{"formula": "Cu3NaO12V4", "sg": "Im-3", "xc": "r2SCAN meta-GGA", "highest nuclear quadrupole resonance frequency of oxygen [MHz]": 0.654}
{"formula": "Ba2BiO6Te", "sg": "Fm-3m", "xc": "r2SCAN meta-GGA", "highest nuclear quadrupole resonance frequency of oxygen [MHz]": 1.86}